compound & system & theory & remark & free energy rise between the two structures that determine the ωB97M-V barrier (25 °C) [kJ mol⁻¹] \\
\hline
Ge-H cleavage reaction between the HF2⁻ anion and SiGe in aqueous media (cluster model: Ge(SiH3)2(OH)-H) & reactants plus 3 explicit H2O, etchant conc. 1 M, direct non-adduct route & B3LYP-D4/C-PCM & this method missed its lab check; ωB97M-V's barriers for Ge and SiGe are far above those from measured etch rates & 115.1 \\
aqueous-phase scission of the silicon–oxygen bond in Si(OH)3-OSi(OH)3 (a molecular model for SiO2) by the OH⁻ ion & no further explicit waters, etchant at 1 mol/L, associative path & B3LYP-D4/C-PCM & this method missed its lab check; with so few waters the separated reactants lie too high, so the etchant seems too reactive & 52.3 \\